Simulation summary

compound & symmetry & method & result \\
\hline
rhombohedral ZrNbCN & R3m, No. 160 & GGA-PBEsol & volume 11 Å³/atom \\
orthorhombic TiNbGe₄ & F222, No. 22 & GGA-PBEsol & density of states within about 0.2 eV of the Fermi level 0.331 states/eV per atom \\
TaWS4 & P-6m2 & rev-vdW-DF2 & elastic constant C33 59.14 GPa; elastic constant C44 12.04 GPa \\
monoclinic Ge₂Sb₂Se₅ & Cm, No. 8 & DFT-LDA & formation energy -0.2 eV/atom \\